{"compound": "Ge on Ga's site with added H near the interface of Al2O3 on GaN(0001)", "system": "d = 3.5 Å into GaN, interface 1: Ga-polar GaN(0001)/Al2O3", "method": "DFT-HSE06", "remark": "one site in one model; the passivant doesn't stay bonded at the defect; its depth differs with its charge; not checked against measurements", "H binding energy (positive if bound) relative to interstitial H 5.1 Å into GaN, Fermi level at the GaN VBM [eV]": 0.98, "hydrogen binding energy (> 0 if bound) relative to the interstitial 5.1 Å within GaN, EF at mid-gap of GaN [eV]": 0.98}